Compound  Symmetry  Method  Electron mass parallel to the c-axis [m_e]  Electron effective mass along [010] [m_e]  me* along a [m_e]
alpha-PbO2-type GeO2  Pbcn  r²SCAN  0.24  0.25  0.26